Calculations on a neutral Bi vacancy in La4BiAs2Te (space group P2/m) (32-atom cell, from the pure elements) with r2SCAN+D3(BJ)-ATM yield a ΔE_f of 3.34 eV.

Calculations on Ta substituting for Ti in Ti3AlC (space group Pm-3m) (1 in 24) with BEEF-vdW yield a substitution energy of 0.66 eV.

Calculations on RhGa4 (space group P-421c) with PET-OMat-S (machine-learned potential) yield a mean atomic volume of 16.8 A^3/atom.

Calculations on a neutral Sc vacancy (site 2 of 3) in Sc5AsSe4 (space group #71) (30-atom simulation cell) with r2SCAN yield an average outward displacement of the defect's nearest neighbors of 0.002 Å and a maximum host-atom displacement of 0.061 Å.

With HSE06, we obtain for the ZrSr2O4 (010) surface (space group #55) (slab thickness = 10.2 Å) an electron affinity χ of 1.06 eV.

Calculations on Cd5S4Se (space group I-4) with r2SCAN yield an orientationally averaged effective hole mass (harmonic average) of 0.325 m₀.

Calculations on a neutral As antisite on the Co site (12-fold site) in Co5CrAs (space group #123) (28-site supercell, all Δμ = 0 relative to the elemental phases) with r2SCAN (remark: doubtful: the cells may be in different spin or electronic states, so their differences needn't come from the stated change) yield a ΔE_f of 1.00 eV.

With r2SCAN, we obtain for a neutral Zn vacancy in ZnSc2La (space group #123) (32-site supercell, all Δμ = 0 relative to the elemental phases) a ΔE_f of 1.88 eV.

With r2SCAN, we obtain for CaP3 (space group #12) a shortest interatomic distance d_min of 2.186 Å.

Calculations on the (100) surface of CoAl2TeO8 (space group Cmmm) (9.2 Å film) with HSE12s (remark: doubtful: it includes the strain energy of another functional's geometry) yield a surface formation energy of 1.27 J/m².

Calculations on Al7Zn2 (space group #162) with PBEsol yield a near-Fermi-level density of states (DOS, window half-width ≈ 0.2 eV) of 0.352 states/eV per atom.

With PBEsol, we obtain for a Ti dopant on a Ta site (6-fold site) in Ta2Zr (space group #194) (1 in every 24 substituted) a near-Fermi-level density of states (DOS, window half-width ≈ 0.4 eV) of 1.372 states/eV per atom.

Calculations on the Cr2ScTe4 (010) surface (space group #12) (slab thickness = 9.9 Å) with r2SCAN yield a surface formation energy of 0.60 J/m².

With vdW-DF-C09, we obtain for the (100) surface of CsRbCaCl4 (space group I4mm) (8.0 Å film) a valence band maximum below the vacuum level of 5.68 eV.

Calculations on NiCu4 (space group I4/mmm) with HISS yield a calculated electronic band gap of 0.00 eV. In experiments on Cu0.8Ni0.2 (alloy), the band gap is 0 eV (metallic, no gap).

Calculations on a Ga dopant on a Si site in ThSi2-type YSi2 (space group #141) (1 in every 36 substituted) with r2SCAN+SOC yield a near-Fermi-level density of states (DOS, window half-width ≈ 0.4 eV) of 0.400 states/eV per atom.

Calculations on the In2Ni6C (111) surface (space group #225) (slab thickness = 8.6 Å) with HISS yield a calculated electronic band gap of 0.00 eV.

With PET-OMat-S+D3(BJ) (machine-learned potential), we obtain for TiCl2 (space group #8) a mean atomic volume of 18.9 A^3/atom.

Calculations on a neutral Pt antisite on the Se site (site 2 of 2) in Pt3TeSSe4 (space group #143) (27-atom simulation cell) with r2SCAN+rVV10 yield an average outward displacement of the defect's nearest neighbors of -0.147 Å and a maximum host-atom displacement of 0.411 Å.

Calculations on Al2PAs (space group #29) with mTASK yield a conduction-band effective mass of 0.31 m₀.

Calculations on the Pt4Co (110) surface (space group #87) (slab thickness = 8.6 Å) with HSE06 (remark: doubtful) yield a work function of 5.25 eV.

With PBEsol, we obtain for NiLa2Sb (space group #62) a lowest optical-branch frequency at the BZ center (negative for an imaginary mode) of 47.86 1/cm.

With vdW-DF3-opt1, we obtain for Cs3Te2Se2 (space group P-1) a near-Fermi-level density of states (DOS, window half-width ≈ 0.2 eV) of 0.219 states/eV per atom.

Calculations on Zn4Sn4Te5Se3 (space group #35) with LDA (remark: doubtful: it includes the strain energy of another functional's geometry) yield a mixing energy relative to SnZnSe2 and SnZnTe2 in the Pmn21 structure of 14.14 meV/atom.

With HSE06, we obtain for the Ag2PdY3 (110) surface (space group #123) (slab thickness = 5.0 Å) a near-Fermi-level density of states (DOS, window half-width ≈ 0.2 eV) of 0.729 states/eV per atom.

Calculations on Tl substituting for Hg in CdHgTe2 (space group P3m1) (1 in 9) with r2SCAN+D3(BJ)-ATM (remark: doubtful) yield a net spin magnetisation per cell of 0.500 μ_B and a maximum site-projected spin moment of 0.088 μ_B.

Calculations on a neutral Al antisite on the Sb site (6-fold site) in AlIn5As3Sb3 (space group #38) (24-atom simulation cell) with HSE06 yield a near-Fermi-level density of states (DOS, window half-width ≈ 0.4 eV) of 0.329 states/eV per atom.

Calculations on the (110) surface of Ba4GaO (space group Pmn21) (12.4 Å film) with optB88-vdW yield a near-Fermi-level density of states (DOS, window half-width ≈ 0.2 eV) of 0.809 states/eV per atom.

Calculations on a neutral P antisite on the Mo site (site 3 of 4) in Mo4WTaP6 (space group #1) (36-atom simulation cell) with r2SCAN yield an average outward displacement of the defect's nearest neighbors of 0.022 Å and a maximum host-atom displacement of 0.082 Å.

With r2SCAN, we obtain for PbY6Ge3Si4 (space group #1) a ρ of 5.731 g/cm^3, an average nearest-neighbor distance ⟨d_NN⟩ of 2.654 Å, a unit-cell parameter a of 5.805 Å, a unit-cell parameter b of 7.467 Å, a unit-cell edge length c of 8.266 Å and an average distance between Ge and its 9 nearest neighbours of 3.028 Å.

Calculations on Mn substituting for Pd in B2 PdAl (space group Pm-3m) (1 in 16) with r2SCAN (remark: doubtful) yield a substitution energy of 1.78 eV.

With HSE06, we obtain for the NiCdF4 (100) surface (space group #65) (slab thickness = 10.4 Å) a magnetization M of 0.33 μB per atom.